{"formula": "Cu", "sg": "Fm-3m", "case": "free-standing 1.35 nm diameter [100] nanowire, 45 atoms per repeat, 300 K, current along the wire", "xc": "PBEsol on rescaled r²SCAN geometries", "remark": "not checked against measurements", "ballistic conductance [G₀]": 18.3, "ballistic conductance per unit cross-sectional area [×10¹⁵ S/m²]": 0.994, "ballistic conductance per unit area normalised by its bulk value": 0.889, "σ/σ_bulk in the constant relaxation time approximation with τ = τ_bulk": 0.748}